First-principles data

1. Ac2 Te6 Tl3 Y1 [C2/m, #12]: SOGGA11-X (remark: doubtful: it includes the strain energy of another functional's geometry) energy of mixing from AcTlTe2 and YTlTe2 in the R-3m structure 9.856 meV/atom